| Crystal | Symmetry | Case | Theory | Remark | γ<sub>surf</sub> [J m-2] | observed |
|---|---|---|---|---|---|---|
| CdSSe<sub>2</sub>Zn<sub>2</sub> | Cm, monoclinic | (010) facet, 6.1 Å slab | DFT-LDA | doubtful: it includes the strain energy of another functional's geometry | 0.60 | - |
| tetrapalladium sulfide | P-42<sub>1</sub>c, tetragonal | (001) facet, 11.1 Å slab | SevenNet-l3i5 (machine-learned potential) | - | 1.04 | - |
| palladium diantimonide | C2/c, monoclinic | (001) facet, 6.0 Å slab | MACE-MPA-0 (machine-learned potential) | - | 0.54 | - |
| NiPd | R-3m, rhombohedral | (10-10) facet, 5.4 Å slab | DFT-LDA | doubtful: it includes the strain energy of another functional's geometry | 2.49 | - |
| AlPdZn | F-43m, cubic | (110) facet, 10.4 Å slab | GGA-PBE | doubtful: it includes the strain energy of another functional's geometry | 1.00 | - |
| ordered Ta<sub>0.5</sub>Nb<sub>0.5</sub> | Cmmm, orthorhombic | (010) facet, 4.6 Å slab | GGA-PBE | doubtful: it includes the strain energy of another functional's geometry | 2.25 | - |
| CoHfW | Fmmm, orthorhombic | (110) facet, 8.5 Å slab | GGA-PBEsol | - | 2.79 | - |
| orthorhombic nickel germanide | - | (100) facet, 8.0 Å slab | GGA-PBEsol | - | 2.02 | - |
| SnGe4STe4 | Cm | (010) surface, 8.4 Å film | PET-OMat-S (machine-learned potential) | - | 0.20 | - |
| Pt2Mo-type Ni<sub>2</sub>V | - | (001) facet, 7.5 Å slab | GGA-PBE | - | 2.94 | - |
| GeSiO4 | Cmmm | (100) surface, 12.3 Å film | PBE+D3(BJ) | doubtful: it includes the strain energy of another functional's geometry | 1.40 | - |
| CaGe<sub>2</sub>Mn<sub>2</sub> | I4/mmm, tetragonal | (100) facet, 3.9 Å slab | GGA-PBEsol | - | 1.59 | - |
| ordered AlAs<sub>0.4</sub>Sb<sub>0.6</sub> | I-4m2, tetragonal | (100) facet, 6.3 Å slab | GGA-PBEsol | - | 0.71 | - |
| 4H-silver | P6<sub>3</sub>/mmc, hexagonal | (0001) facet, 7.2 Å slab | SCC-DFTB (tight binding) | - | 1.08 | Ag (Fm-3m): mean surface energy 1.14 J/m² |
| Al | Fm-3m | (111) surface, 7.0 Å film | WC | doubtful: it includes the strain energy of another functional's geometry | 0.88 | Al (Fm-3m): mean surface energy 0.98 J/m² (solid-vapor surface) |
| HfTa2C3 | Immm | (001) surface, 4.8 Å film | GGA-PBEsol | doubtful: it includes the strain energy of another functional's geometry | 4.17 | - |